{"compound": "CaGa4O7", "space_group": "C2/c", "system": "Ti substituting for Ga (site 2 of 2), 1 in 8", "method": "HSE", "calculated largest gap near E_F [eV]": 3.593, "calculated HOMO-LUMO gap [eV]": 0.989, "total magnetization of the cell [Bohr magnetons]": 1, "maximum atom-resolved spin moment [Bohr magnetons]": 0.815}
{"compound": "Pb2SSe3Ta2", "space_group": "Cm, monoclinic", "method": "GGA-PBEsol", "mean atomic volume [Å³/atom]": 23.1}
{"compound": "GaS4Se3Ta4Te", "space_group": "R3m, rhombohedral", "method": "r²SCAN+SOC", "average DOS within approximately ±0.4 eV of the Fermi level [states/eV per atom]": 0.295}
{"compound": "Hf5K4O12", "space_group": "P-3m1, trigonal", "method": "r²SCAN", "lattice parameter a [Å]": 5.786, "c-axis length [Å]": 10.37}
{"compound": "omega-Ti", "system": "Re at a substitutional site (11-fold site), site fraction 1/36", "method": "r²SCAN", "average DOS within approximately ±0.4 eV of the Fermi level [states/eV per atom]": 1.087}
{"compound": "Cu4Hf2Se5S", "space_group": "Pm", "method": "B1WC", "median of the energy distribution of optical transitions [eV]": 4.661}
{"compound": "CuHfPd", "space_group": "I4mm, tetragonal", "method": "r²SCAN+SOC", "average DOS within approximately ±0.2 eV of the Fermi level [states/eV per atom]": 0.357, "Fermi-surface average of v_F [10⁵ m/s]": 5.342}
{"compound": "AsPdY", "space_group": "Pnma, orthorhombic", "system": "(100)-oriented surface, 6.9 Å thick", "method": "rev-vdW-DF2", "remark": "doubtful: it includes the strain energy of another functional's geometry", "surface energy per unit area [J/m2]": 1.56}
{"compound": "ZrNiGe", "space_group": "P4/nmm", "system": "(100) surface, 13.3 Å film", "method": "HSEsol", "work function φ [eV]": 4.02}
{"compound": "C49 TiSi2", "space_group": "Cmcm", "system": "(110) surface, 6.8 Å film", "method": "HSE12s", "calculated energy band gap [eV]": 0.00, "observed": "bulk TiSi2 (C49, Cmcm): band gap = 0 eV (metallic, no gap)"}
{"compound": "Ru2RhAl3", "space_group": "P-3m1", "system": "(10-10) surface, 18.2 Å film", "method": "HSE", "calculated energy band gap [eV]": 0.00}
{"compound": "BaSi", "space_group": "Pnma, orthorhombic", "system": "(010)-oriented surface, 6.1 Å thick", "method": "GGA-PBEsol", "mean NN distance [Å]": 2.861, "slab thickness between the outermost nuclei [Å]": 4.535, "minimum interatomic distance [Å]": 2.361}
{"compound": "Ca2Cu4ZnGe3", "space_group": "P-4m2", "method": "r²SCAN", "average DOS within approximately ±0.4 eV of the Fermi level [states/eV per atom]": 0.385}
{"compound": "AgSbS", "space_group": "Pnma", "system": "(100) surface, 12.3 Å film", "method": "GGA-PBEsol", "electron affinity (EA) [eV]": 4.44}
{"compound": "SbTi3", "space_group": "Pm-3m, cubic", "method": "rMS-RPBEl", "remark": "doubtful: it includes the strain energy of another functional's geometry", "heat of formation [eV per atom]": -0.40}
{"compound": "WCrO4", "space_group": "Cmmm", "system": "(010) surface, 10.0 Å film", "method": "r²SCAN", "remark": "not the ground state", "work function φ [eV]": 4.63}